[DD-RSH-CAM] monoclinic Zn₄S₂SeTe in Pm, no. 6, uniaxial strain ∥ [100]: -0.8%: theoretical energy gap = 2.45 eV
[LDA (VWN)] tetragonal TiGeAs in P4/nmm, no. 129: theoretical energy gap = 0.00 eV
[DFT-r2SCAN] tetragonal CuRh₂Mg₃ in P4/mmm, no. 123: theoretical energy gap = 0.00 eV
[DFT-HSE06] YNi2Zn4 in I4/mmm: theoretical energy gap = 0.00 eV